First-principles data

When hexagonal NbP (P-6m2, #187) is calculated with rSCAN, the heat of formation is -1.1 eV per atom.
When orthorhombic ScB3N4 (Pmm2, #25) is calculated with DFT-LDA (remark: doubtful: it includes the strain energy of another functional's geometry), the heat of formation is -1.0 eV per atom.
When trigonal ZrPt2SeTe5 (P3m1, #156) is calculated with MACE-MPA-0 (machine-learned potential) (remark: doubtful: it includes the strain energy of another functional's geometry), the heat of formation is -0.6 eV per atom.
When monoclinic GePb3C3Sn (Pm, #6) is calculated with GGA-PBEsol, the heat of formation is 1.2 eV per atom.